Simulation summary

[RPBE ΔSCF on r2SCAN+rVV10 geometries] pristine Co(0001), surface Co atom (bonded to 9 Co, and to Cl and Hf of the adsorbate; 0.1 Å above the adsorbate-free surface's top heavy atom; one of 2 alike) beside intact adsorbed HfCp2Cl2, adsorption density 1.19 nm⁻² (remark: its lab check passed, but had no case like this; about the mean of a spin-split line): core-level Co 2p3/2 binding-energy shift (relative to the substrate's own line) = -0.20 eV
[r2SCAN ΔSCF on r2SCAN+rVV10 geometries] adsorbate-free (111) surface of CoSi2 with Si/Co/Si as its top three atomic layers, Co atom (bonded to 4 C and Co) of intact adsorbed Co2(CO)8, adsorption density 0.91 nm⁻² (remark: its lab check passed, but had no case like this; at best metastable, as a reacted form is lower; a charge-transfer final state, so the main line may lie higher; less sure for a transition metal in a compound): core-level Co 2p3/2 binding-energy shift (relative to the substrate's own line) = 1.87 eV, final-state (screening) part of the Co 2p3/2 shift (relative to the substrate's own line) = 0.10 eV